Formula; Space group; System; Functional; Remark; b(⁹¹Zr) (axial hf coupling, A∥ = a + 2b) [MHz]
monoclinic ZrO2; -; oxygen interstitial (O_i), charge -1, spin 1/2, about C1 symmetry, nucleus: Zr with 8 O at 2.07 to 2.36 Å, 2.21 Å from the atom with the most spin; DFT-HSE06; "this charge is never the stable one; the isotropic part lacks core polarization"; 0.49
monoclinic ZrHfO4; Pc; aluminum on the zirconium site (Al_Zr), polar orthorhombic phase, Hf and Zr in alternate (001) planes, charge 0, spin 1/2, about C1 symmetry, nucleus: Zr with 7 O at 2.00 to 2.47 Å, 2.47 Å from the atom with the most spin; DD-PBE0 on HSE06 geometries; "a lower, rearranged state exists; the isotropic part lacks core polarization"; -0.22